crystal, method, remark, reaction threshold energy from thermochemistry at 0 K [eV]
the gas-phase dissociative ionization e⁻ + RuO4 → RuO3 + O⁺ + 2 e⁻, r²SCAN-D4//ωB97X-D3(BJ), not checked against measurements, 18.27
"dissociative electron ionisation of an isolated SnHBr2 molecule giving neutral SnHBr, Br⁺ and 2 outgoing electrons", ωB97M-V//ωB97X-D3(BJ), not checked against measurements, 13.58